DFT results

compound & functional & remark & smallest bond length between Al of the adsorbate and W of the surface [Å] & smallest bond length between Br of the adsorbate and W of the surface [Å] & Al-C bond length of the adsorbed species [Å] & C-H bond length of the adsorbed species [Å] \\
\hline
Al(CH$_{3}$)Br(ads) on W(110) & rev-vdW-DF2 & a bond is so stretched that an adsorbate may be little more than its pieces; some starts fell apart, so it may be short-lived & 2.62 & 2.68 & 1.96 & 1.10 \\